Computed values

graphite (0001), one impact of a neutral 14 eV Ar atom, 45° off-normal incidence, aimed along a line 1.47 Å from one top-layer C atom and 0.92 Å from another, substrate temperature 0 K by r²SCAN molecular dynamics (remark: one trajectory, not a mean) => kinetic energy of the atoms that stay (at the run's end, after 176 fs) 4.32 eV, gain in potential energy (at the run's end, after 176 fs) 2.30 eV, energy carried off by the damping that stands for the surrounding solid (at the run's end, after 176 fs) 1.40 eV
amorphous SiO₂ dried to 1.4 free OH per nm², with strained Si atoms exposed, reaction [C6H6N]* + Ru(tmm)(CO)3 → [C6H6N]Ru(tmm)(CO)2* + CO (Ru(tmm)(CO)3 = tricarbonyl(trimethylenemethane)ruthenium) at a full inhibitor layer of aniline (bound by aniline → C6H6N* + H*; 1.4 per nm²), supercell area 1.45 nm², p_gas = 10 Pa by transition-state theory on rev-vdW-DF2//r²SCAN+rVV10 (remark: not checked against measurements; an unconfirmed saddle; one patch of a glass that a learned potential made; the slab has a lower form; with estimated vibrations) => log10 of the net rate per site in s⁻¹, ignoring competing reactions (150 °C) -16.7, log10 of the net rate per site in s⁻¹, ignoring competing reactions (250 °C) -13.8, log10 of the net rate per site in s⁻¹, ignoring competing reactions (350 °C) -11.7
Si₀.₅Ge₀.₅(100)-2×1 with one H saturating the dangling bond of each dimer atom, etch step (*Ge)2(*GeH)SiH + H2O(g) → (*Ge)(*GeH)SiH(OH) + *GeH (H2O breaking the Si-Ge back bond), fourfold-coordinated Si, initially 1.49 Å from H and 2.38/2.39/2.45 Å from its Ge neighbors, 2.39 Å bond dissociates, 1.22 nm² simulation cell by r²SCAN+rVV10 (remark: one random arrangement of the alloy) => Si-O distance at the transition state (a bond that the reaction forms) 1.83 Å, Ge-H distance at the transition state (a bond that the reaction forms) 2.02 Å, O-H distance at the transition state (a bond that the reaction breaks) 1.07 Å, Si-Ge distance at the transition state (a bond that the reaction breaks) 3.14 Å
pseudomorphic Al on Zr(0001) by r²SCAN+rVV10 (remark: this method missed its lab check on wetting; the slab's magnetism may be an artefact) => energy per atom to add monolayer 1 from the unstrained bulk metal (negative if it wets) -0.42 eV, energy per atom to add monolayer 2 from the unstrained bulk metal 0.16 eV, energy per atom to add monolayer 3 from the unstrained bulk metal 0.09 eV, change in surface energy from the first monolayer, against the bulk metal -0.75 J/m², binding energy per atom of the first monolayer against free atoms (positive if bound) 4.16 eV, energy per atom to bury the first monolayer under the substrate's top layer 0.10 eV
monoclinic (P21/c) HfO2 with Si on 6.25% of the cation sites, clamped to the polar phase's (001) plane at -2% biaxial strain, in its own lowest orientation, one quasi-random Hf30Si2O64 cell by r²SCAN+rVV10 => monoclinic angle 97.7 degrees, volume per cation site 33.22 Å³, mean in-plane stress (positive if tensile) -5.3 GPa
reaction MoO2(acac)2(g) + 6 SiH(CH3)3(g) → Mo(s) + 6 Si(CH3)3(OH)(g) + 5/2 CHCCCH(g) + 9/2 H2(g), acac: acetylacetonate by rev-vdW-DF2 (remark: this method missed its lab check, putting depositions too far uphill) => electronic reaction energy 6.82 eV, reaction free energy with each gas at 1 bar (200 °C) 1.51 eV, reaction free energy with each gas at 1 bar (300 °C) 0.56 eV, reaction free energy with each gas at 1 bar (400 °C) -0.42 eV
bare Ru(0001), ordered monolayer of the phosphonic acid C12H11O3P (R-PO(OH)2 → RPO3H* + ½ H2, R = biphenyl-4-yl) by rev-vdW-DF2 (remark: not checked against measurements; a small difference, which magnifies errors) => reaction energy per added molecule (on going from 3.17 to 3.97 per nm², negative if favourable) -3.2 eV, reaction energy per added molecule (on going from 3.97 to 4.54 per nm², negative if favourable) -2.4 eV
first transition state in the aqueous oxidation of the Si-Si bond of SiH3-SiH3 (a cluster model of silicon) by H2O2, 3 further explicit waters, etchant at 1 mol/L, multistep oxidation; at this point: Si-O forms and 2 H transfers by ωB97M-V/SMD//B3LYP-D4 => Si-Si Wiberg bond order (bond to the leaving group) 0.99, intrinsic atomic orbital charge on the central Si 0.47 e, intrinsic atomic orbital charge on the leaving Si 0.35 e, Si-O Wiberg bond order (forming bond) 0.23
gas-phase dissociative ionization e⁻ + TeH(tBu) → Te(tBu)⁺ + H + 2 e⁻ by PBE0-D3(BJ)//ωB97X-D3(BJ) (remark: not checked against measurements) => thermochemical threshold energy at 0 K 10.55 eV
crystalline InGaZnO₄ (R3m) at a substitutional H doping level of 3.1×10²¹/cm³ (O-site fraction 6.25%), crystal with Ga and Zn in separate layers, periodic array of neutral dopants, site beside 1 Ga and 3 Zn, at the undoped r2SCAN lattice, no spin-orbit coupling by r²SCAN (remark: not checked against measurements) => Fermi level above the conduction band edge (undoped host with as many electrons in jellium) 1.997 eV
the reaction TiCp2* → Ti(cyclo[CCHCHCHCH])(Cp)* + H* on Al-terminated Al3Ti(110) by harmonic transition-state theory on rev-vdW-DF2 (remark: this method missed its lab check on barriers; a bond is so stretched that an adsorbate may be little more than its pieces; the barrier may be too low, as DFT didn't follow the whole path) => log10 of the forward rate constant in s⁻¹ (200 °C) 6.6, log10 of the forward rate constant in s⁻¹ (300 °C) 7.7, log10 of the forward rate constant in s⁻¹ (400 °C) 8.4
clean β-Si₃N₄(0001) surface, C atom (bonded to 3 H and Al) of intact adsorbed AlMe3, surface concentration Γ = 0.67 nm⁻² by r²SCAN+rVV10 (remark: the surface is metastable, as it has a lower form; at best metastable, as a reacted form is lower) => bond length C-H 1.09 Å, bond length C-Al 1.92 Å, height above the adsorbate-free surface's top heavy atom 3.5 Å
amorphous In-Zn-O with In:Zn = 1:3, Zn atom (bonded to 3 O; to 4 O without the defect; 3.68 Å from the defect) at interstitial H (charge -1; as a hydroxyl; nearest metals Zn at 2.4 Å, In at 2.5 Å, Zn at 2.6 Å, In at 2.6 Å and Zn at 2.8 Å) by r²SCAN (remark: such values missed their lab check; a learned potential made the glass; metals trap two of the electrons, and in HSE06 such forms are almost never as stable as charge +1; includes a lasting rearrangement of the glass) => quadrupole coupling C_Q of ⁶⁷Zn 11.1 MHz, field-gradient asymmetry η 0.70
reduced-density amorphous InGaZnO₄ (ρ = 5.24 g cm⁻³), In atom (with a share of the trapped electrons; neighbours O at 2.05, 2.16 and 2.30 Å; nearest metal In at 2.76 Å; 2.13 Å from the defect) at an O vacancy (charge 0; the missing O was bonded to 2 In and 2 Zn; nearest metals In at 2.1 Å, In at 2.1 Å, Zn at 2.5 Å, Zn at 2.6 Å and Ga at 3.7 Å) by r²SCAN (remark: a learned potential made the glass; includes a lasting rearrangement of the glass) => gain of s electrons in the atom's sphere (relative to the same atom without the defect) 0.15
gas-phase reaction AgCl(N2) → AgCl + N2 by a collision-limit estimate on r²SCAN-D4//PBE0-D3(BJ) (remark: not checked against measurements) => log10 of an upper bound on the high-pressure rate constant in s⁻¹ (200 °C) 9.3, log10 of an upper bound on the high-pressure rate constant in s⁻¹ (300 °C) 10.6, log10 of an upper bound on the high-pressure rate constant in s⁻¹ (400 °C) 11.5
reaction Ru(acac)3* → Ru(acac)2* + acac* on Ru/Si-terminated CsCl-type RuSi(110), acac: acetylacetonate by rev-vdW-DF2 (remark: this method missed its lab check; DFT didn't follow the whole path) => activation barrier from the adsorbed reactant 0.45 eV, energy of the transition state relative to the gas-phase reactant -0.79 eV
aminated monoclinic HfO₂(001), with 3.8 bridging NH₂ and 3.8 bridging OH per nm², etch step *Hf + *NH2 + HF(g) + HF(g) → *Hf-F + HF(g) + NH3(g) (HF turning NH2 into NH3, with a second HF as the proton's relay), periodic surface cell, 1.06 nm² in area by HSE06-D3(BJ)//r²SCAN+rVV10 (remark: not checked against measurements; the surface is metastable, as it has a lower form) => reaction energy (from the separated reactants to the separated products) -0.21 eV, reaction energy (from the separated reactants to the separated products, at the best site found) -0.94 eV
Al (space group Fm3̄m, cubic), (111) cleavage with Re replacing Al atoms at the fracture plane, Re areal density 3.63 nm⁻², i.e. 1 per 4 in-plane primitive cells, uncharged cell, interlayer spacing 2.30 Å at the cut by r²SCAN (remark: not checked against measurements) => relaxed work of separation (both faces together) 2.26 J/m²
OH-terminated amorphous Al₂O₃ (7.2 OH nm⁻²), reaction [C4H10Si]H* + MoCl5 → [C4H10Si]MoCl4* + HCl at a full inhibitor layer of butylsilane (bound by SiH3(nBu) + H* → SiC4H11* + H2; 2.7 per nm²), less one molecule per cell,, supercell area 1.11 nm², p_gas = 10 Pa by transition-state theory on optB88-vdW//r²SCAN+rVV10 (remark: not checked against measurements; one patch of a glass that a learned potential made; the slab has a lower form; with estimated vibrations) => log10 of the rate constant of the reaction from the adsorbed state in s⁻¹ (400 °C) 4.8
In₃AlAs₄ (space group P4̄3m, cubic), B atom occupying an As lattice site (BAs), alloy with an ordered atomic arrangement by DD-RSH-CAM => emission width at 300 K (electron capture at charge -1) 0.27 eV
sulfur at the Σ5 [001](210) symmetrical tilt grain boundary in fcc iridium, 1.21 solute atoms/nm² by PBEsol (remark: the same calculation in r2SCAN missed its lab check) => segregation energy from its most stable site in bulk Ir (negative if bound) (most stable site) -1.91 eV
the reaction 4/3 RuAl(s) + RuCl4(g) → 7/3 Ru(s) + 2/3 [AlCl3]2(g) by RPBE//rev-vdW-DF2 (remark: this method missed its lab check, putting depositions too far uphill) => electronic reaction energy -4.50 eV, reaction free energy with each gas at 1 bar (200 °C) -4.16 eV, reaction free energy with each gas at 1 bar (300 °C) -4.10 eV, reaction free energy with each gas at 1 bar (400 °C) -4.03 eV
F on O's site in amorphous In-Ga-Zn oxide (In:Ga:Zn = 1:3:2), at an O site originally bonded to Ga at 1.82 Å, Ga at 1.88 Å, Zn at 1.94 Å by HSE06 (remark: a learned potential made the glass; not checked against measurements; one site in one model) => reaction energy of filling the O vacancy (negative if favourable) (from ½F2, charge 0 when empty and +1 when filled, Fermi level at the conduction band minimum) -3.84 eV, reaction energy of filling the O vacancy (negative if favourable) (from ½F2, charge +2 when empty and +1 when filled, Fermi level at the conduction band minimum) -5.17 eV
amorphous In-Ga-Zn oxide (In:Ga:Zn = 3:1:1), In atom (with a share of the trapped electrons; neighbours O at 2.12, 2.23, 2.25 and 2.28 Å; H at 2.03 Å; nearest metal Ga at 2.76 Å; 1.98 Å from the defect) at an O vacancy holding one H (charge -1; as H on metal; the missing O was bonded to 3 In and 1 Ga; nearest metals Ga at 1.4 Å, In at 2.0 Å, In at 2.5 Å, In at 3.6 Å and Ga at 3.9 Å) by HSE06 ΔSCF on r²SCAN geometries (remark: not checked against measurements; a learned potential made the glass; metals trap two of the electrons, and in HSE06 such forms are almost never as stable as charge +1; without the cell's charged background, about 0.2 eV higher per unit of positive charge) => core-level In 3d binding-energy shift (relative to its element's mean in the defect-free film) -0.24 eV
reaction SiH₂(OH)₂(g) + e⁻ → SiH(OH)₂⁺(g) + H(g) + 2e⁻ by B2GP-PLYP-D3(BJ)//ωB97X-D3(BJ) (remark: not checked against measurements) => thermochemical threshold energy at 0 K 10.73 eV
(112)[11̄0] symmetric tilt GB of C11b WSi₂ with an interstitial B solute, energetically preferred site, 0.82 nm² of boundary area per solute atom by r²SCAN => shortest B-W distance from the solute 2.17 Å, shortest B-Si distance from the solute 2.26 Å, Voronoi volume of the B solute 11.3 Å³
gaseous MoCp2Br, name: bromobis(cyclopentadienyl)molybdenum by binary-encounter-Bethe (BEB) theory on Hartree-Fock orbitals with an ωB97M-V threshold (remark: not checked against measurements; its ionization threshold is unsure; Hartree-Fock's electronic state may differ from DFT's) => total electron-impact ionization cross section at 50 eV 29.9 Å², total electron-impact ionization cross section at 70 eV 31.1 Å², total electron-impact ionization cross section at 100 eV 30.0 Å², total electron-impact ionization cross section at 200 eV 23.5 Å², total electron-impact ionization cross section at 500 eV 13.6 Å², total electron-impact ionization cross section at 1000 eV 8.24 Å²
orthorhombic Hf₀.₅Zr₀.₅O₂(100) film on an amorphous Al₂O₃ substrate, O atom (bonded to 2 Al at 1.77 to 1.93 Å and 1 Zr at 2.15 Å; 2.4 Å from the defect's centre; 1.0 Å into the amorphous Al2O3 from the interface) at interstitial H (charge -1; 2.3 Å into the amorphous Al2O3 from the interface) in a stack by HSE06 ΔSCF (remark: atoms' shifts narrowly missed their lab check; one small model of the interface; the alloy is an ordered stand-in; includes a wider rearrangement of the stack; atoms move off their sites) => core-level O 1s binding-energy shift (relative to the same atom without the defect) -0.16 eV
reaction CoCp(CO)2* → Co(cyclo[CCHCHCHCH])(CO)2* + H* on Al/Co-terminated CoAl(110) by RPBE//rev-vdW-DF2 (remark: it probably has a faster way to split) => energy of the transition state relative to the gas-phase reactant -0.66 eV
an isolated pair of neutral C and Tc atoms, lowest electronic state found, classical scattering by the repulsive part of the potential, by centre-of-mass energy by scalar-relativistic ωB97M-V (remark: not checked against measurements) => momentum-transfer cross section (at 100 eV) 2.34 Å², momentum-transfer cross section (at 300 eV) 1.43 Å², momentum-transfer cross section (at 1000 eV) 0.681 Å², momentum-transfer cross section (at 3000 eV) 0.299 Å²
Ti_6/ML-MoS₂ (ML = monolayer), most stable horizontal arrangement by r²SCAN+rVV10 => shortest Ti-Ti distance within the cluster 2.96 Å, shortest distance to a surface S atom 2.26 Å, net Bader charge on the cluster 5.70 e, net Hirshfeld spin moment on the cluster 4.8 μB, adhesion energy against the free cluster frozen in this shape (positive if bound) 12.85 eV
amorphous SiO₂ MIM capacitor with Pt(111) electrodes, mean line of the regular Pt atoms inside the electrode in a stack by PBEsol on r²SCAN geometries (remark: one small model of the interface; the stack has a lower, rebuilt form) => standard deviation over atoms of the initial-state Pt 4f shift 0.04 eV